(100)-oriented Pt1 Si2 Ti2 surface (P4/mbm, tetragonal), 15.4 Å film by hybrid DFT (HSE06) => density of electronic states g(E) within roughly 0.2 eV on either side of the Fermi level 0.371 states/eV per atom
In1 Pt1 Rh1 Sc1 (I-4m2, tetragonal) by r2SCAN+D3(BJ)-ATM => density of electronic states g(E) within roughly 0.2 eV on either side of the Fermi level 0.275 states/eV per atom, ⟨v<sub>F</sub>⟩ 7.374 10⁵ m/s
Ir5Rh4 (Immm), (001) surface, 17.1 Å film by HISS => density of electronic states g(E) within roughly 0.2 eV on either side of the Fermi level 0.778 states/eV per atom
Hf1 N4 Nb2 W1 (P-6m2, hexagonal) by r2SCAN+SOC => density of electronic states g(E) within roughly 0.2 eV on either side of the Fermi level 0.386 states/eV per atom
CrAl (Imma) by hybrid DFT (HSE06) => density of electronic states g(E) within roughly 0.2 eV on either side of the Fermi level 0.740 states/eV per atom, ⟨v<sub>F</sub>⟩ 3.119 10⁵ m/s
(110)-oriented Fe5 Mn1 Ni4 surface (P4mm, tetragonal), 3.4 Å film by DFT (PBEsol) => density of electronic states g(E) within roughly 0.2 eV on either side of the Fermi level 1.099 states/eV per atom, spin polarization ratio near the Fermi energy -59.65 %, largest local spin magnetic moment μ<sub>spin</sub> 3.750 μ_B
La3Au2As4, (010) film, about 8 Å thick (on the ordered crystal's own axes) by DFT (r2SCAN) => density of electronic states g(E) within roughly 0.2 eV on either side of the Fermi level 0.276 states/eV per atom
Al2PAs (P-6m2) by DFT-LDA => density of electronic states g(E) within roughly 0.2 eV on either side of the Fermi level 0.225 states/eV per atom, ⟨v<sub>F</sub>⟩ 5.538 10⁵ m/s
B1 Bi2 Sc4 (I4/mmm, tetragonal) by r2SCAN+SOC => density of electronic states g(E) within roughly 0.2 eV on either side of the Fermi level 0.680 states/eV per atom
(100)-oriented Mg1 Rh2 Ta1 surface (I4/mmm, tetragonal), 4.2 Å film by DFT (PBEsol) => density of electronic states g(E) within roughly 0.2 eV on either side of the Fermi level 0.763 states/eV per atom
(010)-oriented Al5 Sc6 Zn1 surface (Cmmm, orthorhombic), 14.2 Å film by r2SCAN+D3(BJ) => density of electronic states g(E) within roughly 0.2 eV on either side of the Fermi level 0.489 states/eV per atom
(001)-oriented Ni4 Ru1 surface (Immm, orthorhombic), 18.6 Å film by DFT (r2SCAN) => density of electronic states g(E) within roughly 0.2 eV on either side of the Fermi level 1.349 states/eV per atom
(100)-oriented In1 Ni2 Zr2 surface (Cmmm, orthorhombic), 7.8 Å film by WC => density of electronic states g(E) within roughly 0.2 eV on either side of the Fermi level 0.922 states/eV per atom
(100)-oriented Gd1 Pt2 Si2 surface (P4/nmm, tetragonal), 6.3 Å film by hybrid DFT (HSE06) => density of electronic states g(E) within roughly 0.2 eV on either side of the Fermi level 0.450 states/eV per atom, spin polarization ratio near the Fermi energy -2.61 %, largest local spin magnetic moment μ<sub>spin</sub> 7.212 μ_B
PdAu8 (I4/mmm), (110) surface, 12.2 Å film by hybrid DFT (HSE06) (remark: doubtful) => density of electronic states g(E) within roughly 0.2 eV on either side of the Fermi level 0.206 states/eV per atom
(10-10)-oriented F6 Hg2 Nb1 surface (P-31m, trigonal), 8.7 Å film by DFT (r2SCAN) => density of electronic states g(E) within roughly 0.2 eV on either side of the Fermi level 0.146 states/eV per atom
(110)-oriented Cu2 Pd1 Y3 surface (P4/mmm, tetragonal), 9.7 Å film by hybrid DFT (HSE06) => density of electronic states g(E) within roughly 0.2 eV on either side of the Fermi level 0.669 states/eV per atom
MoB, (100) film, about 8 Å thick by hybrid DFT (HSE06) => density of electronic states g(E) within roughly 0.2 eV on either side of the Fermi level 0.485 states/eV per atom
(100)-oriented Pt2 Sn1 surface (I4/mmm, tetragonal), 7.8 Å film by DFT (PBEsol) => density of electronic states g(E) within roughly 0.2 eV on either side of the Fermi level 0.572 states/eV per atom
TiV2Mo (Fm-3m), (110) surface, 8.6 Å film by r2SCAN+SOC => density of electronic states g(E) within roughly 0.2 eV on either side of the Fermi level 1.603 states/eV per atom
Ti4SiBi2 (I4/mcm), (101) surface, 11.1 Å film by hybrid DFT (HSE06) => density of electronic states g(E) within roughly 0.2 eV on either side of the Fermi level 0.528 states/eV per atom
Ti3MoRh2 (P4/mmm) by DFT (PBEsol) => density of electronic states g(E) within roughly 0.2 eV on either side of the Fermi level 0.707 states/eV per atom, Hill shear modulus 59.80 GPa, Young's modulus (Voigt–Reuss–Hill average) 163.2 GPa, elastic tensor component C<sub>11</sub> 276.5 GPa, elastic tensor component C<sub>12</sub> 195.7 GPa, elastic tensor component C<sub>13</sub> 130.8 GPa
Pt2Cu (I4/mmm), (001) surface, 22.3 Å film by hybrid DFT (HSE06) => density of electronic states g(E) within roughly 0.2 eV on either side of the Fermi level 0.740 states/eV per atom
Sc4AgCu (P4/mmm) by HISS => density of electronic states g(E) within roughly 0.2 eV on either side of the Fermi level 0.697 states/eV per atom, spin polarization ratio near the Fermi energy 11.10 %, largest local spin magnetic moment μ<sub>spin</sub> 0.475 μ_B